Computed values

Q: What does rev-vdW-DF2 give for CH3NC(CH3)(O)NCH3_ads on cobalt (0001)?
A: The d(N_ads–Co_surf), shortest is 1.96 Å, the d(O_ads–Co_surf), shortest is 1.87 Å, the longest carbon-nitrogen bond length in the adsorbate is 1.53 Å, the r(C–C) within the adsorbate is 1.52 Å and the d(C–O) in the adsorbate is 1.36 Å.

Task: estimate the rev-vdW-DF2 result for SiHN(C(CH3)(NCH(CH3)2))(CH(CH3)2) on a CoSi(100) surface with Co and Si atoms in its terminating layer.
Answer: d(N_ads–Co_surf), shortest 1.97 Å, d(N_ads–Si_surf), shortest 2.02 Å, d(Si_ads–Co_surf), shortest 2.15 Å, nearest-neighbor distance from adsorbate Si to surface Si 2.49 Å, longest intra-adsorbate C-C bond length 1.53 Å and longest carbon-nitrogen bond length in the adsorbate 1.52 Å

Task: estimate the rev-vdW-DF2 result for N2 on the Co/Si-terminated (110) surface of CoSi2.
Answer: d(N_ads–Co_surf), shortest 1.84 Å and r(N–N) within the adsorbate 1.12 Å